First-principles data

a Pb2SnS2Se(11-20) slab (P3m1, trigonal) (6.4 Å thick layer) was studied in HSEsol, where its ionization energy equals 4.73 eV.